Computed values

[hybrid DFT (HSE06)] HgCdSeTe in Pmm2, on the lattice of HgZnSeTe: calculated Eg^dir = 0.698 eV
[DFT (PBE)] NbTi3O8 in P2/m, No. 10 (remark: doubtful): density of states N(E) averaged over approximately EF ± 0.4 eV = 0.345 states/eV per atom
[DFT (PBEsol)] δ-AuSn in P63/mmc, No. 194, [11-20] axis strained uniaxially by -2% (remark: doubtful): strain energy = 0.430 meV per atom
[DFT-LDA] LuZn3PAs2 in P-6m2, +1% uniaxial strain along [0001], other dimensions held: ⟨dNN⟩ = 2.368 Å, d_min(Lu–first shell) = 2.497 Å, distance from Lu to its farthest first-shell neighbor = 2.497 Å